Computed values

HSE06 on r²SCAN geometries predicts that cleavage through a sheet of Si on Al sites in the (01-12) plane of alumina (space group R-3c) (corundum-type structure, 2.05 Si per nm² or 1 per 2 primitive cells of the plane, neutral cell, cut between atomic planes 1.35 Å apart, with O outermost on both sides) (remark: not checked against measurements; may depend on the slab's thickness) has a change in the relaxed work of separation per Si atom (its segregation energy from the crystal to the new surface, negative if it embrittles) of -2.75 eV, a relative change in the relaxed work of separation (from the pure crystal's) of -24.8 % and a relaxed work of separation (both faces together) of 2.73 J/m².
transition-state theory on RPBE//r²SCAN+rVV10 predicts that the reaction (O)2Sn(NMe2)2* + H2O → (O)2Sn(NMe2)(OH)* + HNMe2 (co-reactant's ligand exchange; following O-H* + Sn(NMe2)4 → O-Sn(NMe2)3* + HNMe2 and then O-H* + O-Sn(NMe2)3* → (O)2Sn(NMe2)2* + HNMe2; the grafted Sn is bonded to two O of the surface) on OH-covered a-SiO2 with 4.1 OH sites per nm² (lateral cell size 1.45 nm²) (remark: r2SCAN+rVV10 missed its lab check on barriers; one patch of a glass that a learned potential made) has a log10 of the rate of crossing the barrier in s⁻¹ (from the gas at 1 Torr, per free site, 100 °C) of -7.9, a log10 of the rate of crossing the barrier in s⁻¹ (from the gas at 1 Torr, per free site, 200 °C) of -5.9, a log10 of the rate of crossing the barrier in s⁻¹ (from the gas at 1 Torr, per free site, 300 °C) of -4.6 and a log10 of the rate of crossing the barrier in s⁻¹ (from the gas at 1 Torr, per free site, 400 °C) of -3.7.